First-principles data

r²SCAN ΔSCF on r²SCAN+rVV10 geometries run on α-cristobalite SiO2(101) with 2.4 OSiMe3 and 2.4 OH per nm², C atom (in C5H10O2; bonded to 2 O and C, and to C of the surface) of reacted tBuCOOH (turned into C6H13O2 (with CH3 from the slab, on Si)), coverage 0.61 per nm² (remark: not checked against measurements; one of several forms of this termination; other products may be lower) finished: core-level C 1s binding-energy shift (relative to C bonded to 2 O and C in gaseous tBuCOOH) = -1.60 eV, initial-state part of the C 1s shift (relative to C bonded to 2 O and C in gaseous tBuCOOH) = -0.14 eV, final-state (screening) part of the C 1s shift (relative to C bonded to 2 O and C in gaseous tBuCOOH) = -1.46 eV